Formula & System & Method & Remark & Result \\
\hline
m-HfO$_2$ & nitrogen interstitial (N$_{\mathrm{i}}$), net spin 1 μB at charge -2 and 0 μB at charge -3 & DFT (r2SCAN) & one charge is never the lowest (negative U); the same atoms are lower as another defect; the carrier changes its orbital on the way; the host also self-traps holes; such barriers missed their lab check, and real ones can be far lower & non-radiative hole-capture barrier by Marcus theory, starting from charge state -3 0.07 eV \\
c-Si & vacancy (V$_{\mathrm{Si}}$), net spin 0 μB at charge 0 and 1 μB at charge -1 & hybrid DFT (HSE06) & the spin is unsure; such barriers missed their lab check, and real ones can be far lower & Marcus-theory energy barrier to electron capture, initial charge 0 0.03 eV; non-radiative hole-capture barrier by Marcus theory, starting from charge state -1 0.40 eV \\